First-principles data

RbK5I6 (C2/m)
functional: GGA-PBE
remark: doubtful: it includes the strain energy of another functional's geometry
E_f: -1.6 eV/atom

Al2B4N5Sb (P3m1)
functional: DFT-LDA
remark: doubtful: it includes the strain energy of another functional's geometry
E_f: -0.4 eV/atom

Co4TaZrSi4 (C2/m)
functional: GGA-PBE
remark: doubtful: it includes the strain energy of another functional's geometry
E_f: -0.6 eV/atom

LaCo3B4O12 (C2)
functional: PBE+U
E_f: -2.4 eV/atom

ScAlP2 (P3m1)
functional: GGA-PBEsol
E_f: -0.7 eV/atom

Lu2CrFeO6 (P21/c)
functional: PBE+U
E_f: -3.1 eV/atom

Ba2ZrSnO6 (Fm-3m)
functional: DFT-LDA
E_f: -3.2 eV/atom

Ga2PBr (P3m1)
functional: MS2
remark: doubtful: it includes the strain energy of another functional's geometry
E_f: -0.1 eV/atom